| crystal | symmetry | system | method | remark | result |
|---|---|---|---|---|---|
| the aqueous cleavage of the Ge-Ge bond of Ge(GeH3)(OH)2-GeH3 (a cluster model of germanium) by HF with HCl | - | 3 further explicit waters, etchant at 1 mol/L, its parts already together, an alternative to the lowest path found, associative path | LC-ωPBE-D3(BJ)/SMD//B3LYP-D4 | this method missed its lab check; ωB97M-V's barriers for Ge and SiGe are far above those from measured etch rates | activation free energy at 25 °C (largest rise from the reactants or any earlier minimum) 160.3 kJ/mol |
| p(2×2)-reconstructed clean Si(100) with buckled dimers | - | one impact of a neutral 50 eV Ar atom, incident at 75° from the normal, on a line that passes 0.90 Å from Si at the top and 1.96 Å from Si 0.7 Å below the top, slab at 0 K, depths below the host's highest atom, negative above it | r2SCAN molecular dynamics | one trajectory, not a mean | depth of the projectile at t = 0.8 fs -3.21 Å; depth of the projectile at t = 5 fs -3.04 Å; depth of the projectile at t = 9.2 fs -2.87 Å; depth of the projectile at t = 13.4 fs -2.71 Å; depth of the projectile at t = 17.6 fs -2.55 Å; depth of the projectile at t = 21.8 fs -2.40 Å |
| gallium-doped tetragonal Hf0.5Zr0.5O2 (space group P42/nmc) with Ga on 6.25% of its cation sites and compensating vacancies on 1.56% of its O sites | - | coherent with the (111) plane of the polar phase at +2% biaxial strain, in its own most stable orientation, one SQS supercell (Hf15Zr15Ga2O63) | DFT (LDA) | not checked against measurements; the tetragonal cell is distorted, and is tetragonal only on average | short lattice constant of the pseudocubic cell 5.036 Å; second-longest pseudocubic lattice parameter 5.038 Å; longest pseudocubic lattice parameter 5.164 Å |
| the gas-phase reaction Sc(N(CH3)2)3 → Sc(CH3NCH2)(N(CH3)2) + HN(CH3)2 | - | - | PBE0-D3(BJ) | - | abs(ν_imag) at the TS 1282 cm^-1; breaking C-H bond distance at the TS 1.548 Å; breaking Sc-N bond distance at the TS 2.164 Å; forming N-H bond distance at the TS 1.277 Å |
| clean Ru(0001) surface | - | reaction Ru(EtCp)2 → C14H17Ru* + H* (by C-H scission; Ru(EtCp)2 = bis(ethylcyclopentadienyl)ruthenium) at a full inhibitor layer of 1,2-ethanedithiol (bound by ethanedithiol → C2H5S2* + ½ H2; 3.2 per nm²), 1.57 nm² periodic slab, gas held at 10 Pa | transition-state theory on rev-vdW-DF2//r2SCAN+rVV10 | not checked against measurements; other bonds change too; the inhibitors move aside, over an unknown barrier; with estimated vibrations | log10 of the backward rate constant (s⁻¹) at 250 °C 10.3 |
| an O vacancy near the interface of amorphous ZrO2 on amorphous Al2O3 | - | 5.4 Å into the amorphous ZrO2 from interface 1, total charge +1, reaction: H in the O vacancy → the vacancy + H on a nearby anion | DFT-r2SCAN | one path at one site in one model; not checked against measurements | activation barrier in the forward direction 2.07 eV; Ea,rev 0.07 eV; energy of the final state relative to the initial state 1.99 eV |
| MgIn3 | Pm-3m | (110) top surface, current along [001], single crystal with fully diffuse surfaces | r2SCAN + a Boltzmann size-effect model | not checked against measurements; its bulk resistivity comes from a calculation that missed its lab check | ρ(295 K) of a square wire, w = h = 5 nm 27.5 μΩ cm; ρ(295 K) of a square wire, w = h = 10 nm 17.6 μΩ cm; ρ(295 K) of a square wire, w = h = 20 nm 12.6 μΩ cm |
| bixbyite indium(III) oxide | - | substitutional rhodium on the indium site (Rh(In)), lowest formation energy configuration for each q | DFT-r2SCAN | the supercell may bias an open shell's anisotropy; not checked against measurements | lowest eigenvalue of the elastic dipole tensor in charge state +2, with the Fermi level at the VBM (positive for lattice expansion) -6.3 eV; intermediate principal value of the elastic dipole tensor (positive = expansive) for charge state +2, Fermi level at the VBM -4.4 eV; P_max(q = +2, EF = E_VBM), largest eigenvalue of the elastic dipole tensor (positive = expansion) -2.1 eV |
| amorphous InGaZnO4 of low density (5.53 g/cm³) | - | Zn atom (neighbours O at 1.90, 2.05, 2.24 and 2.30 Å; H at 1.66 Å; nearest metal In at 3.07 Å; 1.66 Å from the defect) at interstitial H (charge -1; as H on metal; nearest metals Zn at 1.7 Å, In at 1.9 Å, Zn at 3.0 Å, Ga at 3.3 Å and Ga at 3.5 Å) | r2SCAN ΔSCF | not checked against measurements; a learned potential made the glass; usually not the lowest form at this charge; without the cell's charged background, about 0.2 eV higher per unit of positive charge | Zn 2p core-level shift (CLS) from the mean Zn binding energy in the pristine film 0.06 eV |
| gas-phase ion-pair formation e⁻ + RuCpH → RuCp⁺ + H⁻ + e⁻ | - | - | r2SCAN-D4//ωB97X-D3(BJ) | not checked against measurements | thermochemical threshold Eth(0 K) 8.30 eV |
| amorphous In-Ga-Zn-O (In:Ga:Zn = 10:1:1) | - | 13 O atoms (those within 4 Å of the defect) at an O vacancy holding one H (charge +1; as H on metal; the missing O was bonded to 4 In; nearest metals In at 2.2 Å, In at 2.2 Å, In at 2.3 Å, In at 2.3 Å and In at 3.4 Å) | DFT-r2SCAN | not checked against measurements; a learned potential made the glass; without the cell's charged background, about 0.2 eV higher per unit of positive charge | mean O 1s ΔBE (initial state, same atoms, defective minus defect-free) 0.14 eV |
| vapor-phase reaction of the amidinate Ir(Me-amd)(CO)2 with SiH4 yielding IrH(Me-amd)(SiH3)(CO)2 | - | Me-amd: N,N'-dimethylacetamidinate | r2SCAN-D4//ωB97X-D3(BJ) | the same calculation in ωB97M-V missed its lab check on activation energies | ΔH‡ (298 K, singlet path, vs. separated reactants) 39.4 kJ/mol |
| Ta | Im-3m | Nb on Ta's site at the coherent twin boundary on (112), after sliding sideways from the ideal structure | DFT-r2SCAN | - | QTAIM charge of Nb in the site adjacent to the fault plane 0.19 e; nearest-neighbor distance of Nb on the site nearest the fault plane 2.803 Å; Q_Bader(Nb), far from the fault 0.15 e; nearest-neighbor distance of Nb far from the fault 2.852 Å; ΔV_rel at a site remote from the fault plane 0.0 Å³ |
| amorphous In-Ga-Zn-O (In:Ga:Zn = 5:1:6) | - | random O atom, no defects | r2SCAN with a full core hole | such values missed their lab check; a learned potential made the glass | site-averaged O K-edge XANES onset energy (32 sites, 0.25 Mb cross-section criterion, 1 eV broadening, energy scale aligned with the measured ZnO peak) 531.74 eV; minimum O K-edge absorption onset over 32 sites (cross-section threshold 0.25 Mb, 1 eV broadening, calibrated to the measured ZnO peak) 531.04 eV; maximum O K-edge absorption onset over 32 sites (cross-section threshold 0.25 Mb, 1 eV broadening, calibrated to the measured ZnO peak) 532.59 eV; standard deviation (1σ) of the O K-edge absorption onset over 32 sites 0.38 eV; ⟨E_onset⟩ of O K-edge XAS over the 5 sites bound to 2 In and 2 Zn (σ = 0.25 Mb, 1 eV smearing, energy scale set by the measured ZnO peak) 531.44 eV; ⟨E_onset⟩ of O K-edge XAS over the 5 sites bound to 3 In and 1 Zn (σ = 0.25 Mb, 1 eV smearing, energy scale set by the measured ZnO peak) 531.61 eV |
| inner-sphere complex formation in water ([Fe(H2O)6]³⁺ + I⁻ ⇌ [FeI(H2O)5]²⁺ + H2O) | - | - | LC-ωPBE-D3(BJ)/SMD//B3LYP-D4 with no outer waters | the same calculation in ωB97M-V/SMD missed its lab check; the method's mean absolute error on like measurements is 8.8 log units | log₁₀ K_bind (25 °C) 8.0 |
| titanium | P63/mmc | Mg substituting for Ti at the I2 intrinsic stacking fault on (0001) | DFT-r2SCAN | not checked against measurements; this method probably overstates the magnetism | segregation energy at the site closest to the fault plane (negative = bound) -0.208 eV |
| OH⁻-induced rupture of the Si–H bond of SiH3-H in aqueous media | - | 3 extra explicit H2O, [etchant] = 1 M, associative pathway | ωB97M-V/SMD//B3LYP-D4 | this method missed its lab check | Gibbs free energy of the product complex relative to the separated reactants at 25 °C -68.7 kJ/mol |
| amorphous In-Ga-Zn-O (In:Ga:Zn = 2:1:1) | - | O atom (bonded to 1 In and 2 Ga; 2.72 Å from the defect) at an O vacancy holding one H (charge -1; as H on metal; the missing O was bonded to 3 In and 1 Zn; nearest metals Ga at 1.6 Å, In at 1.7 Å, In at 2.4 Å, Zn at 3.0 Å and In at 3.6 Å) | HSE06 on r2SCAN geometries | such values missed their lab check; a learned potential made the glass; metals trap two of the electrons, and in HSE06 such forms are almost never as stable as charge +1 | ¹⁷O QCC (C_Q) 4.95 MHz |
| gas-phase reaction InH2(iBu) → InH + isobutane | - | - | transition-state theory on r2SCAN-D4//PBE0-D3(BJ) | not checked against measurements | lg(k∞/s⁻¹) at T = 200 °C -7.4; lg(k∞/s⁻¹) at T = 300 °C -3.8; lg(k∞/s⁻¹) at T = 400 °C -1.2 |
| titanium trialuminide | I4/mmm | fluorine interstitial (F(i)), tetragonal D0_22-ordered, space group I4/mmm (No. 139) | RPBE + defect scattering theory | not checked against measurements | direction-averaged residual resistivity per atomic percent in the dilute limit 18.1 μΩ cm per at.% |
| cobalt disilicide | Fm-3m | vacancy-mediated migration of sodium, substituting for Si, as a complex with a vacant Si site | DFT-r2SCAN | - | Bader charge on Na in the most stable configuration 0.82 e; Na magnetic moment in the lowest-energy configuration 0.0 Bohr magnetons; ΔV_rel (ground state) -0.3 Å³; shortest Na–Si interatomic distance in the most stable configuration 3.02 Å; shortest Na–Co interatomic distance in the most stable configuration 3.19 Å |
| Si(nPr)Cl3 adsorbed on amorphous HfO2 with 6.7 OH per nm² | - | coverage 0.84 per nm², reacted: split into SiC3H7Cl2 (on O) and Cl (on Hf), 1 Si-Cl bond opened | HSE06-D3//r2SCAN+rVV10 | not checked against measurements; one small patch, and a learned potential made the glass; other products may be lower | reactive chemisorption energy, gas-phase reference (negative = exothermic) -2.02 eV |
| amorphous TiO2 film surface with an areal OH density of 4.1/nm² | - | reaction [C4H9S]* + TiCl4 → Cl* + [C4H9S]TiCl3 at a full inhibitor layer of butanethiol (bound by BuSH + OH* → C4H9S* + H2O; 2.7 per nm²), 1.46 nm² supercell | rev-vdW-DF2//r2SCAN+rVV10 | not checked against measurements; one patch of a glass that a learned potential made | energy of the separated products relative to the separated reactants 0.26 eV |
| α-quartz silica | P3221 | substitutional platinum on the silicon site (Pt(Si)), best-case growth conditions for incorporation, μ_Pt = 0 eV and μ_Si = -6.86 eV with the elemental standard states as zero | r2SCAN with HSE06 band edges | not converged with the cell's size; an unsure finite-size correction; not checked against measurements | charge-state +2 formation energy (EF at the VB maximum) 2.58 eV; charge-state -3 formation energy (EF at the VB maximum) 20.96 eV; charge-state -4 formation energy (EF at the VB maximum) 27.96 eV |